Simulation summary

With r2SCAN+rVV10, we obtain for orthorhombic MgGaBi (Pnma) a wavelength of the reflectance dip of 460 nm and a dip reflectivity R_dip of 60 %.
Calculations on eldfellite (NaFe(SO4)2) with r2SCAN+U yield an EFG tensor eigenvalue Vzz for Na of -0.95 ×10²¹ V/m², a ηQ(Na) of 0.63, a Na quadrupolar coupling constant CQ (absolute value) of 2.38 MHz, a highest zero-field quadrupole resonance frequency of the Na nuclei of 1.27 MHz, an EFG tensor eigenvalue Vzz for Fe of -2.41 ×10²¹ V/m² and a ηQ(Fe) of 0.83.
With r²SCAN, we obtain for monoclinic WNi2Ir2 (C2/m) a mean atomic volume of 13.1 Å^3/atom.
Calculations on monoclinic CsHS2O6F2 (C2/c) with r2SCAN + SOC yield a valence-band spin splitting of 0.00 meV, a valence-band spin-splitting strength αv of 0.00 eV Å, a conduction-band spin splitting of 0.00 meV and a linear spin-splitting coefficient of the conduction band of 0.00 eV Å.